Calculated properties

At the r2SCAN + T-matrix and Boltzmann transport level, a calcium dopant on a silicon site (Ca(Si)) in 4H-SiC (orientation-averaged, quasicubic silicon position in the 4H lattice, net charge +1, 3 unpaired e⁻, defect conc. 1 x 10^20 cm^-3, free-carrier scattering not included) (remark: this method missed its lab check on dopants that give free carriers; the defect's scattering is probably a little low; leaves out scattering by the defect's spin or reorientation) shows a κ_lat at 300 K with the defect modeled as a pure force-constant perturbation of 160 W m-1 K-1.

According to PBEsol (partly with r2SCAN force constants) + T-matrix and Boltzmann transport, a potassium substitutional (K(C)) in C (Fd-3m) (defect conc. 1E20/cm3, q = +1, 2 unpaired e⁻, excl. free-carrier scattering) (remark: the same calculation in r2SCAN missed its lab check on dopants that give free carriers; leaves out scattering by the defect's spin or reorientation; from a small supercell, whose images affect the defect strongly; rough, as it relaxed to another structure than r2SCAN's; that move may be an artifact of one k-point; rough, as its distortion may be an artifact of one k-point) has a 300 K lattice thermal conductivity with phonon MFPs boundary-limited to 20 nm of 60.6 W m-1 K-1, a 300 K lattice thermal conductivity with phonon MFPs boundary-limited to 100 nm of 151 W m-1 K-1 and a 300 K lattice thermal conductivity with phonon MFPs boundary-limited to 1000 nm of 266 W m-1 K-1.

According to r2SCAN + T-matrix and Boltzmann transport, a vacant O lattice site in ZnInGaO4 (R3m) (ordered model, neutral defect, O site with 1 Ga and 3 Zn nearest neighbors, orientational average) (remark: this method missed its lab check; the real, disordered material conducts heat much less well; a lower structure may have been missed; this charge state may not be the stable one) has a lattice heat conductivity for 1 × 10¹⁷ defects per cubic centimetre at 300 K of 24.8 W m-1 K-1, a lattice thermal conductivity at 300 K for a defect concentration of 1 × 10¹⁸ cm⁻³ of 24.6 W m-1 K-1, a κ_lat(300 K) at a defect concentration of 1×10¹⁹ cm⁻³ of 23.7 W m-1 K-1, a phononic thermal conductivity at 300 K with 1 × 10²⁰ defects per cubic centimeter of 19.0 W m-1 K-1 and a lattice thermal conductivity κL (300 K, 1e21 defects/cm³) of 10.8 W m-1 K-1.

At the HSE06 (partly with r2SCAN force constants) + Boltzmann transport (3- and 4-phonon and isotope scattering) level, w-AlN (spherical average) (remark: only informally compared with measurements) shows a 300 K lattice thermal conductivity with phonon MFPs boundary-limited to 20 nm of 36.8 W m-1 K-1, a 300 K lattice thermal conductivity with phonon MFPs boundary-limited to 100 nm of 102 W m-1 K-1 and a 300 K lattice thermal conductivity with phonon MFPs boundary-limited to 1000 nm of 225 W m-1 K-1.